crystal, symmetry, system, theory, remark, result
orthorhombic Ta3W2Mo3, Imm2, "+1% (010) biaxial strain, out-of-plane dimension fixed", PET-MAD-S 1.6 (machine-learned potential), -, "energy relative to the unstrained cell 4.203 meV/atom; mean in-plane stress, positive in tension 4.047 GPa"
tetragonal YFeB, P4/nmm, -, DFT-LDA, doubtful, bulk modulus 69 GPa
monoclinic Y3CoC4, C2/m, -, optB86b-vdW, doubtful: it includes the strain energy of another functional's geometry, formation energy -0.39 eV/atom
cubic V2Ti2O7, Fd-3m, -, CHGNet 0.3.0 (machine-learned potential), -, shear modulus (Hill average) 53.59 GPa; Young's modulus (Hill average) 147.1 GPa; elastic constant C11 335.9 GPa; elastic constant C12 121.1 GPa; elastic constant C44 32.29 GPa; Poisson's ratio (Hill average) 0.373
C3HBrTe3, P21/c, at 4 GPa, HSE06+D3(BJ), -, calculated band gap 1.04 eV
theta-TaN, -, ε_biax = -3.6% in the (10-10) plane, MACE-MPA-0 (machine-learned potential), -, "energy relative to the unstrained cell 72.99 meV/atom; mean in-plane stress, positive in tension -31.89 GPa"
cubic MgLaYAl, F-43m, -, HSE03, -, density of states within about 0.4 eV of the Fermi level 0.580 states/eV per atom
trigonal Sn3Sc2Se6, P-31m, -, r2SCAN meta-GGA, -, formation energy -1.04 eV/atom